Simulation summary

Task: estimate the PBEsol on HSE06 geometries result for a complex of Pt at a substitutional site and Zn at a substitutional site (PtSi–ZnSi) in Si (charge -1, spin 1/2, about Cs symmetry, nucleus: Si with 1 Pt at 2.32 Å and 3 Si at 2.35 to 2.39 Å, 2.32 Å from the atom with the most spin, mean of 2 alike) (remark: sensitive to the k-mesh).
Answer: ∫(ρ↑ − ρ↓) dV over the atom's Voronoi cell 0.028 electrons

Q: What does r²SCAN on HSE06 geometries give for a complex of a La-on-Hf substitution and a Si-on-Hf antisite (LaHf–SiHf) in HfO4Si (I41/amd, No. 141) (charge -2, spin 1/2, about C1 symmetry, nucleus: La with 8 O at 2.29 to 2.46 Å, part of the defect, 3.29 Å from the atom with the most spin)?
A: The ∫(ρ↑ − ρ↓) dV over the atom's Voronoi cell is 0.002 electrons.

Q: What does DFT-HSE06 give for a complex of a Ga-on-Al substitution and a Ti-on-Al substitution (GaAl–TiAl) in AlN (charge 0, spin 1/2, about C1 symmetry, nucleus: Ti with 4 N at 1.96 to 2.05 Å, part of the defect and with the most spin)?
A: The ∫(ρ↑ − ρ↓) dV over the atom's Voronoi cell is 0.873 electrons, the N_s↑ − N_s↓ in the atom's PAW sphere is 0.007 electrons, the l = 1 component of the spin population in the atom's PAW sphere is 0.006 electrons and the integrated d spin density inside the atomic PAW sphere is 0.829 electrons.

Task: estimate the PBEsol on HSE06 geometries result for Mn on Ga's site next to S on N's site in wurtzite GaN (P63mc) (charge +1, spin 2, about Cs symmetry, nucleus: Ga with 4 N at 1.94 to 1.98 Å, 3.13 Å from the atom with the most spin, mean of 2 alike).
Answer: ∫(ρ↑ − ρ↓) dV over the atom's Voronoi cell 0.006 electrons